* AgGaSe2 (space group Aem2): r2SCAN energy of formation -0.49 eV/atom; vs experimental value: AgGaSe2 (I-42d): formation enthalpy = -239.4 kJ/mol, or -0.6203 eV/atom (298 K, EMF)
* TaCrNb2C4 (space group C2/m): r2SCAN (remark: doubtful: it includes the strain energy of another functional's geometry) energy of formation -0.50 eV/atom
* URuAl5 (space group P4/mmm, #123): PBEsol (remark: not the ground state) energy of formation -0.30 eV/atom
* RbGeBiI6 (space group P312): MS0 (remark: doubtful: it includes the strain energy of another functional's geometry) energy of formation -0.77 eV/atom